Calculated properties

[DFT-r2SCAN] ordered Mg0.25Zn0.75Se (space group P-43m), Sn_Zn center, ordered alloy: distance from the Sn atom to its nearest neighbour, Se (charge +2) = 2.55 Å, displacement of the Sn atom from the lattice site (charge +2) = 0.01 Å
[r²SCAN+rVV10] orthorhombic Sb2Se3, Sn_Se center, 4c site, 3-fold coordinated by antimony, average site–Sb distance 2.87 Å: distance from the Sn atom to its nearest neighbour, Se (charge +4) = 2.69 Å, displacement of the Sn atom from the lattice site (charge +4) = 1.57 Å, distance from the Sn atom to its nearest neighbour, Se (charge +2) = 2.64 Å, displacement of the Sn atom from the lattice site (charge +2) = 1.58 Å, distance from the Sn atom to its nearest neighbour, Se (charge 0) = 2.82 Å, displacement of the Sn atom from the lattice site (charge 0) = 0.73 Å